Calculations on NbBi2RbSe6 (C2/m, #12) with mBEEF (remark: doubtful: it includes the strain energy of another functional's geometry) yield a ΔEf of -0.53 eV atom⁻¹.
Calculations on Ga2Pt3 (P-3m1, #164) with HSE06 (remark: doubtful: it includes the strain energy of another functional's geometry) yield a ΔEf of -0.58 eV atom⁻¹.
Calculations on Cu8AgNiPt2 (P2/m, #10) with PBEsol yield a ΔEf of -0.03 eV atom⁻¹.
With PBEsol, we obtain for Co2MgAsP (I4mm, #107) a ΔEf of -0.49 eV atom⁻¹.